Calculations on orthorhombic Y2Ge in Pnnm, orthorhombic with r²SCAN yield a crystallographic density Dx of 5.11 g cm⁻³, an energy above the lowest-energy combination of other phases of 81 meV per atom, an energy of cohesion of 4.78 eV per atom and a total DOS at the Fermi energy of 0.52 per eV per atom.